DFT results

r²SCAN+rVV10 predicts that Sn2GeSiO8 (space group Pm) (+1.5% biaxial strain in the (001) plane) has a hole mass (harmonic mean over directions) of 1.613 m_e.
PBE predicts that RuPdSi4 (space group R-3m) (+0.5% biaxial strain in the (0001) plane) has a volume of 15.7 Å³/atom.